amorphous Sb28Ge10Se57S5
functional: r2SCAN+rVV10
remark: a learned potential made the glass
density: 4.800 g/cm³
Young's modulus: 17.3 GPa
mean coordination: 2.53
mean bond length: 2.541 Å
formation energy: -0.209 eV/atom

amorphous Ta50Bi20Pb15Ti15 oxide
functional: r2SCAN+rVV10
remark: a learned potential made the glass
density: 7.673 g/cm³
Young's modulus: 66.8 GPa
mean coordination of the cations: 5.72
mean bond length: 2.123 Å
formation energy: -2.64 eV/atom

a-TiO$_2$-BaO (45 mol% BaO, balance TiO$_2$)
functional: r2SCAN+rVV10
remark: a learned potential made the glass
density: 4.590 g/cm³
Young's modulus: 62.8 GPa
mean coordination of the cations: 6.10
mean bond length: 2.380 Å
formation energy: -3.36 eV/atom

a-B$_{0.37}$H$_{0.32}$N$_{0.31}$ (ρ = 2.618 g/cm³)
functional: r2SCAN with HSE06's shift
remark: a learned potential made the glass; this method failed a lab check: refractive index
refractive index at 633 nm: 2.200

a-As$_7$Ge$_7$Sb$_{23}$Te$_{63}$
functional: r2SCAN+rVV10
remark: a learned potential made the glass
density: 5.752 g/cm³
Young's modulus: 21.7 GPa
mean coordination: 2.63
mean bond length: 2.818 Å
formation energy: 0.0336 eV/atom

a-As$_{12}$Ge$_{50}$S$_{22}$Se$_{16}$
functional: r2SCAN with HSE06's shift
remark: a learned potential made the glass; this method failed a lab check: Tauc gap, between like materials
calculated Tauc gap: 0.761 eV

amorphous As24Si11.5Se36.8S27.7
functional: a learned potential
density: 3.270 g/cm³
number density: 33.30 atoms/nm³
mean coordination: 2.474

amorphous Al32B31Si25Zr12 oxide
functional: r2SCAN+rVV10
remark: a learned potential made the glass
density: 2.743 g/cm³
Young's modulus: 73.9 GPa
mean coordination of the cations: 4.02
mean bond length: 1.706 Å
formation energy: -2.97 eV/atom

a-Si$_{0.34}$B$_{0.44}$C$_{0.22}$ (ρ = 2.098 g/cm³)
functional: r2SCAN+rVV10
remark: a learned potential made the glass
Young's modulus: 155 GPa
mean bond length: 1.908 Å
formation energy: 0.386 eV/atom
pressure: -7.5 GPa

a-Ge$_{34}$Sb$_{19}$Te$_{47}$
functional: r2SCAN with HSE06's shift
remark: a learned potential made the glass; this method failed a lab check: Tauc gap, between like materials
calculated Tauc gap: 0.413 eV

B$_{23}$Co$_{62}$Fe$_{15}$ metallic glass
functional: r²SCAN
remark: a learned potential made the glass
density: 8.073 g/cm³
mean coordination: 12.1
mean bond length: 2.399 Å
formation energy: 0.00437 eV/atom

amorphous As24Si11.5S41.3Se23.2
functional: HSE
remark: a learned potential made the glass
calculated gap without tail states: 2.71 eV

amorphous Si54B46 oxynitride with 38% N
functional: r2SCAN+rVV10
remark: a learned potential made the glass
density: 2.254 g/cm³
Young's modulus: 81.2 GPa
mean coordination of the cations: 3.46
mean bond length: 1.571 Å
formation energy: -2.00 eV/atom

a-Ge$_{46}$Se$_{34}$Si$_{15}$Te$_5$
functional: r²SCAN
remark: a learned potential made the glass
static dielectric constant: 15.8

a-SiO$_x$N$_y$ (N/(N+O) = 0.19)
functional: r2SCAN+rVV10
remark: a learned potential made the glass
density: 2.470 g/cm³
Young's modulus: 102 GPa
mean coordination of the cations: 3.98
mean bond length: 1.649 Å
formation energy: -2.51 eV/atom

a-Ge$_{44}$S$_{30}$Sb$_{26}$
functional: r2SCAN+rVV10
remark: a learned potential made the glass
density: 4.695 g/cm³
Young's modulus: 42.0 GPa
mean coordination: 3.21
mean bond length: 2.525 Å
formation energy: -0.0231 eV/atom

amorphous H43Si30N17O10 at 2.040 g/cm³
functional: r2SCAN+rVV10
remark: a learned potential made the glass
Young's modulus: 56.2 GPa
mean bond length: 1.736 Å
formation energy: -0.764 eV/atom
pressure: 2.6 GPa

a-As$_5$Ga$_{15}$Ge$_{33}$S$_{47}$
functional: HSE
remark: a learned potential made the glass
calculated gap without tail states: 2.11 eV

a-ZnO-Ga$_2$O$_3$-WO$_3$-SiO$_2$ (22.3 mol% WO$_3$, 11.7 mol% Ga$_2$O$_3$ and 7.8 mol% SiO$_2$, balance ZnO)
functional: r2SCAN with HSE06's shift
remark: a learned potential made the glass
refractive index at 633 nm: 1.871

94SiO₂·6TiO₂ glass
functional: HSE
remark: a learned potential made the glass
calculated gap with tail states: 5.58 eV

a-Bi$_2$O$_3$-Nb$_2$O$_5$-TiO$_2$ (32.8 mol% Bi$_2$O$_3$ and 23.4 mol% Nb$_2$O$_5$, balance TiO$_2$)
functional: r2SCAN with HSE06's shift
remark: a learned potential made the glass
calculated Tauc gap: 3.85 eV
refractive index at 633 nm: 2.348

amorphous Pb50Ti44Te6 oxide
functional: r²SCAN
remark: a learned potential made the glass
static dielectric constant: 27.7

amorphous Ti70Pb30 oxide
functional: r2SCAN with HSE06's shift
remark: a learned potential made the glass
calculated Tauc gap: 3.66 eV
refractive index at 633 nm: 2.400

a-ZnO-GeO$_2$-WO$_3$-Ga$_2$O$_3$ (30.4 mol% GeO$_2$, 20.9 mol% WO$_3$ and 4.7 mol% Ga$_2$O$_3$, balance ZnO)
functional: r²SCAN
remark: a learned potential made the glass
static dielectric constant: 9.99

amorphous Ge35Sn15Te35Se15
functional: r2SCAN with HSE06's shift
remark: a learned potential made the glass; this method failed a lab check: Tauc gap, between like materials
calculated Tauc gap: 0.528 eV

a-Ga$_2$O$_3$-SiO$_2$-WO$_3$ (33.3 mol% Ga$_2$O$_3$ and 26.7 mol% WO$_3$, balance SiO$_2$)
functional: r2SCAN+rVV10
remark: a learned potential made the glass
mean coordination of the cations: 4.37
mean bond length: 1.797 Å
formation energy: -2.30 eV/atom

a-Ag$_6$Se$_{50}$Te$_{44}$
functional: r2SCAN with HSE06's shift
remark: a learned potential made the glass
refractive index at 1550 nm: 4.334

a-Si$_{0.7}$Al$_{0.3}$O$_x$N$_y$ (N/(N+O) = 0.26)
functional: r2SCAN with HSE06's shift
remark: a learned potential made the glass
calculated Tauc gap: 5.65 eV
refractive index at 633 nm: 1.675

a-Ta$_2$O$_5$-Nb$_2$O$_5$-La$_2$O$_3$ (35 mol% Nb$_2$O$_5$ and 15 mol% La$_2$O$_3$, balance Ta$_2$O$_5$)
functional: r2SCAN+rVV10
remark: a learned potential made the glass
density: 6.288 g/cm³
Young's modulus: 80.5 GPa
mean coordination of the cations: 5.96
mean bond length: 2.067 Å
formation energy: -3.08 eV/atom

amorphous C65B35 at 2.583 g/cm³
functional: r2SCAN+rVV10
remark: a learned potential made the glass
Young's modulus: 382 GPa
mean coordination: 3.72
mean bond length: 1.578 Å
formation energy: 0.463 eV/atom
pressure: 3.2 GPa

a-Ga$_{13}$Se$_{55}$Te$_{32}$
functional: r2SCAN+rVV10
remark: a learned potential made the glass
density: 4.971 g/cm³
Young's modulus: 18.2 GPa
mean coordination: 2.45
mean bond length: 2.528 Å
formation energy: -0.128 eV/atom

a-Sb$_{15}$Te$_{85}$
functional: HSE
remark: a learned potential made the glass
calculated gap without tail states: 1.00 eV